Simulation summary

HSE06 hybrid DFT predicts that Ni adatom on free-standing monolayer black phosphorus (remark: not checked against measurements) has a binding energy of the free neutral atom to the sheet (positive if bound) of 2.69 eV.
LAK with a full core hole on r²SCAN geometries gives an O atom (neighbours In at 1.99 Å (which has 4 O), In at 2.05 Å (5 O), In at 2.13 Å (6 O); 2.01 Å from the defect) at an O vacancy (charge +2; the missing O was bonded to 3 In; nearest metals In at 2.2 Å, In at 2.3 Å, In at 2.3 Å, In at 3.6 Å and In at 3.6 Å) in a-InGaO (In:Ga = 3:1) (broadening width 1 eV, energies corrected to reproduce the experimental peak in ZnO) (remark: not checked against measurements; a learned potential made the glass) a X-ray absorption cross-section σ at O K-edge peak 1 of 4 of 0.88 Mb, a maximum cross-section σ_max of O K-edge absorption peak 2 of 4 of 0.55 Mb, a photoabsorption cross-section σ at the 3rd of 4 O K-edge peaks of 0.53 Mb and a maximum cross-section of the 4th of 4 peaks in the O K-edge absorption spectrum of 0.50 Mb.
ωB97M-V//r²SCAN+rVV10 predicts that the reaction O-H* + HfCp(NMe2)3 → O-Hf(C5H5)(NMe2)2* + HNMe2 (HfCp(NMe2)3 = (cyclopentadienyl)tris(dimethylamido)hafnium) at a full inhibitor layer of butyltrihydroxysilane (bound by Si(nBu)(OH)3 + OH* → SiC4H11O3* + H2O; 4.2 per nm²) on a-HfO2 slab with 6.7 surface OH per nm² (supercell area of 1.19 nm²) (remark: not checked against measurements; from a constrained structure, not a true saddle; one patch of a glass that a learned potential made; the reference layer relaxed to a lower form) has a transition-state energy relative to the separated reactants of 6.44 eV, an energy barrier with respect to the adsorbed state of 7.41 eV and a shift of the transition-state energy by the inhibitor, inhibited less uninhibited surface, each at its best site of 8.25 eV.
LAK on r²SCAN geometries gives an O atom (bonded to 2 In and 1 Ga; to 2 In, 1 Ga and 1 Zn without the defect; 3.30 Å from the defect) at an O vacancy holding one H (charge -1; as H on metal; the missing O was bonded to 2 In and 1 Ga; nearest metals In at 1.6 Å, In at 2.0 Å, In at 2.9 Å, In at 3.5 Å and Ga at 3.5 Å) in low-density amorphous InGaZnO4 (5.24 g/cm³) (remark: such values missed their lab check; a learned potential made the glass; metals trap two of the electrons, and in HSE06 such forms are almost never as stable as charge +1) a C_Q(¹⁷O) of 2.58 MHz.
r²SCAN ΔSCF on r²SCAN+rVV10 geometries gives a C atom (in C2H6ClSi; bonded to 3 H and Si; one of 2 alike) of the adsorbed product of the step N-H* + SiMe3Cl → N-SiMe2Cl* + CH4 on β-Si3N4(0001) with 6.0 NH2 and 6.0 NH per nm² (coverage 0.67 per nm²) (remark: not checked against measurements; the product may have lower forms) a C 1s CLS (ref.: C bonded to 3 H and 1 Si in gas-phase TMSCl) of -1.63 eV, an initial-state part of the C 1s shift (relative to C bonded to 3 H and Si in gaseous SiMe3Cl) of -0.63 eV and a final-state (screening) part of the C 1s shift (relative to C bonded to 3 H and Si in gaseous SiMe3Cl) of -1.00 eV.
scalar-relativistic r²SCAN gives an isolated pair of neutral H and W atoms (lowest electronic state found) an energy of the second-lowest electron configuration found relative to the lowest at r = 0.07 Å of 0.98 eV, an energy of the second-lowest electron configuration found relative to the lowest at r = 0.1 Å of 0.98 eV, an energy of the second-lowest electron configuration found relative to the lowest at r = 0.125 Å of 1 eV, an energy of the second-lowest electron configuration found relative to the lowest at r = 0.4 Å of 0.85 eV, an energy of the second-lowest electron configuration found relative to the lowest at r = 0.45 Å of 0.58 eV and an energy of the second-lowest electron configuration found relative to the lowest at r = 0.5 Å of 0.44 eV.
HSE06 ΔSCF on r²SCAN geometries predicts that the nearest metal to an H on metal at interstitial H (charge -1) in a-InGaO (In:Ga = 1:1) (remark: not checked against measurements; a learned potential made the glass; some sites include a lasting rearrangement of the glass; most sites probably have a lower form) has a dispersion (1 s.d.) of gallium 2p core-level shifts among the 10 such sites occupied by gallium of 0.19 eV and a dispersion (1 s.d.) of indium 3d core-level shifts among the 6 such sites occupied by indium of 0.37 eV.
r²SCAN+rVV10 predicts that the band of the wag of GeH2 bonded to two Si (mixed with the twist of GeH2 bonded to two Si; one mode per cell) at the reacting site before the step Cl* + H* → HCl(g) (with one atom from each of two neighbouring top atoms that aren't dimerised (SiH-Cl and GeH-H); each site atom also has an outer H) on otherwise H-covered Si(001)-2×1 (2.4 nm² cell) (remark: not checked against measurements; this method's intensities are noisy on Si and Ge, and weak ones by twofold or more) has an out-of-plane IR intensity per cell of 0.0 km/mol.
HSE06 hybrid DFT predicts that copper at the zinc position paired with fluorine at the oxygen position (Cu_Zn–F_O) in wurtzite ZnO (charge +1, spin 1/2, about Cs symmetry, nucleus: Zn with 4 O at 1.96 to 2.01 Å, 3.15 Å from the atom with the most spin, mean of 2 alike) (remark: the isotropic part lacks core polarization) has an a_iso(⁶⁷Zn) of 0.73 MHz and a ⁶⁷Zn dipolar hyperfine coupling T (A∥ = a_iso + 2T) of 0.61 MHz.
r2SCAN meta-GGA predicts that an O atom (bonded to 1 In and 3 Zn; 3.84 Å from the defect) at interstitial H (charge +1; as a hydroxyl; nearest metals Ga at 2.4 Å, In at 2.6 Å, In at 2.6 Å, Zn at 2.7 Å and Zn at 2.9 Å) in amorphous In-Ga-Zn-O (In:Ga:Zn = 1:3:6) (remark: not checked against measurements; a learned potential made the glass; without the cell's charged background, about 0.2 eV higher per unit of positive charge; with the core hole its sign may differ) has an O 1s binding energy shift without final-state effects, relative to the O average in the defect-free film of 0.31 eV and an initial-state contribution to the O 1s binding energy shift, referenced to the same atom with no defect present of 0.17 eV.
BEEF-vdW on rev-vdW-DF2 geometries gives an ordered monolayer of the carboxylic acid C3H6O2 (R-COOH → RCOO* + H*, R = ethyl, H* on a surface anion) on clean α-Al2O3(0001) surface (2.56 molecules per square nanometre, with 1 in the computational cell) (remark: not checked against measurements) a SAM formation energy per molecule vs the unfunctionalized surface and gas-phase precursor (negative if exothermic) of -2.16 eV.
harmonic transition-state theory on optB88-vdW//rev-vdW-DF2 gives the reaction SiN(CH3)2* → N(CH3)2* + Si* on Si-terminated tetragonal WSi2(112) (remark: the same calculation in rev-vdW-DF2 missed its lab check on barriers; no saddle, as the path falls straight to the products) a log10 of the reverse reaction rate per site in s⁻¹ at unit coverages and 300 °C of 8.1.
r²SCAN on r²SCAN+rVV10 geometries gives an Al atom (bonded to 4 O of the surface) of the adsorbed product of the step O-H* + (O)2AlCl* → (O)3Al* + HCl (earlier: AlCl3 monomer binds at O-H and loses Cl as HCl, then the grafted group loses Cl as HCl to another O-H) on amorphous SiO2 surface with OH at an areal density of 4.1 nm⁻² (adsorption density 0.69 nm⁻²) (remark: one small patch, and a learned potential made the glass; the surface is metastable, as it has a lower form; the product may have lower forms) a ground-state partial charge on Al from Bader analysis of 2.48 e, a final-state Bader charge of Al, including the core-hole charge of 2.92 e and an adsorbate Bader electron gain in the core-hole state (overstates charge transfer) of 0.56.
transition-state theory on optB88-vdW//r²SCAN+rVV10 predicts that the reaction O-[C3H9Si]* + HfCl4 → O-HfCl3* + [C3H9Si]Cl at a full inhibitor layer of (dimethylamino)trimethylsilane (bound by SiMe3(NMe2) + H* → SiC3H9* + C2H7N; 3.4 per nm²) on a-TiO2 slab with 4.1 surface OH per nm² (1.46 nm² slab cell, gas phase at 10 Pa) (remark: not checked against measurements; from a constrained structure, not a true saddle; includes a rearrangement of the surface; one patch of a glass that a learned potential made; the top may be a constrained point on the way into the layer; with estimated vibrations) has a log10 of the net rate per site in s⁻¹ at 150 °C, ignoring competing reactions of -0.6, a log10 of the net rate per site in s⁻¹ at 250 °C, ignoring competing reactions of -0.6 and a log10 of the net rate per site in s⁻¹ at 350 °C, ignoring competing reactions of -0.6.
r²SCAN+rVV10//rev-vdW-DF2 gives an adlayer of atomic Cl on Ru(0001) (1.02 nm² cell) an adlayer formation energy per adsorbate at 8.8/nm², with gas-phase Cl2 as the reference state of -2.44 eV, an adlayer formation energy per adsorbate at 10.8/nm², with gas-phase Cl2 as the reference state of -2.15 eV and an adlayer formation energy per adsorbate at 11.8/nm², with gas-phase Cl2 as the reference state of -2.06 eV.
LC-ωPBE-D3(BJ)/SMD//B3LYP-D4 predicts that the aqueous cleavage of the Ge-H bond of Ge(SiH3)3-H (a cluster model of SiGe) by F⁻ (3 further explicit waters, etchant at 1 mol/L, direct path with no adduct) (remark: this method missed its lab check; the change with temperature is unreliable; a lower path may exist; ωB97M-V's barriers for Ge and SiGe are far above those from measured etch rates) has a log10 of the Eyring rate constant per bond (s⁻¹) at 80 °C and 1 M etchant of -17.6.